## LiSrP (space group P63/mmc)
DFT (r2SCAN) results
volume: 22 Å³ per atom